non-crystalline Ga-Zn oxide of metal composition Ga:Zn = 1:5, O atom (neighbours Zn at 1.89 Å (which has 4 O), Ga at 1.90 Å (5 O), Zn at 1.94 Å (4 O); 3.5 Å from the defect) at an O vacancy (charge 0; the missing O was bonded to 1 Ga and 3 Zn; nearest metals Zn at 1.6 Å, Ga at 1.6 Å, Zn at 2.4 Å, Zn at 2.4 Å and Ga at 3.2 Å) by HSE06 on r²SCAN geometries (remark: such values missed their lab check; a learned potential made the glass) → ¹⁷O C_Q 3.85 MHz, asymmetry ηQ of the quadrupole coupling tensor 0.35
otherwise bare (001) surface of tetragonal β-Mo₂N-type W₂N with adsorbed PH₃, molecularly adsorbed at 0.68 per nm² by RPBE (remark: the same calculation in r2SCAN+rVV10 missed its lab check; the surface is metastable, as it has a lower form; at best metastable, as a reacted form is lower in r2SCAN+rVV10) → adsorption energy (negative if bound) -0.93 eV